Simulation summary

crystal, space group, case, theory, remark, isotropic ²⁹Si hyperfine coupling a [MHz], axial ²⁹Si hyperfine coupling b (A∥ = a + 2b) [MHz]
4H-SiC, P6₃mc, "Ru-on-Si substitution (RuSi), 4H polytype, charge -1, spin 1/2, on the hexagonal site of Si, about Cs symmetry, nucleus: Si with 4 C at 1.86 to 1.90 Å, 3.09 Å from the atom with the most spin", DD-PBE0 on HSE06 geometries, the isotropic part lacks core polarization, -21.2, -1.32
Si, -, "substitutional Pt paired with substitutional S (PtSi–SSi), charge +1, spin 1/2, about C1 symmetry, nucleus: Si with 4 Si at 2.35 to 2.36 Å, 5.94 Å from the atom with the most spin", DFT-HSE06, the isotropic part lacks core polarization, -26.5, -4.35